Simulation summary

* ordered Mg0.5Hg0.5Sb in P21/c, No. 14, (10-2) surface: r2SCAN meta-GGA (remark: perhaps lowered by a distortion) surface energy per unit area 0.39 J m-2